First-principles data

La$_{5}$RhTe$_{4}$ (R-3m, No. 166) was studied in r2SCAN, where its highest magnetic moment on any atom equals 0.26 μB, its saturation magnetisation μ_0M_s equals 0.00 T, its magnitude of the spin polarization at the Fermi level equals 0.0 % and its energy of the lowest non-ferromagnetic order relative to the ferromagnetic state equals 0.0 meV per magnetic atom.
Within r2SCAN+U, FeB$_{2}$O$_{4}$ (I-4, No. 82) is found to have a D$_{calc}$ of 3.94 g cm⁻³.
Eu$_{2}$H$_{3}$I (P-3m1, No. 164) was studied in r2SCAN+rVV10 (remark: the magnetic order is undecided), where its magnetic moment per atom equals 2.33 Bohr magnetons per atom.
KSb (P3$_{1}$21, No. 152) was studied in HSEsol, where its magnetic moment per atom equals 0.00 Bohr magnetons per atom.